Simulation summary

Q: What does DFT-r2SCAN give for K2Ta2Se3S (P3m1)?
A: The atomic volume is 21.9 Å³ per atom.

Task: estimate the r2SCAN+rVV10 result for PtAu2AgIn2 (R3m).
Answer: mean density of states in a window of roughly ±0.2 eV centred on EF 0.367 states/eV per atom

Task: estimate the HSE12s result for Gd2Cu2In (P4/mbm) (remark: doubtful).
Answer: degree of spin polarisation around EF 12.65 %

Task: estimate the mBEEF result for Ba3SrPd2O6 (C2) (remark: doubtful).
Answer: directionally averaged hole effective mass (harmonic mean) 2.058 m₀

Q: What does mBEEF give for RhSn (C2/m) (remark: doubtful: it includes the strain energy of another functional's geometry)?
A: The E_form is -0.48 eV/atom.

Task: estimate the v2-sregTM result for LiSmS2 (R-3m).
Answer: net magnetization 1.25 Bohr magnetons per atom

Q: What does DFT-PBEsol give for alpha-bismuth trioxide (P21/c) (-1% uniaxial strain along [100])?
A: The directionally averaged hole effective mass (harmonic mean) is 1.258 m₀, the elastic strain energy is 0.358 meV/atom and the σ (uniaxial, tension positive) is -0.657 GPa.

Q: What does DFT-PBEsol give for SrCu2GeS4 (P3221) (+4.5% uniaxial strain along [11-20], other dimensions held)?
A: The calculated Eg^dir is 0.875 eV.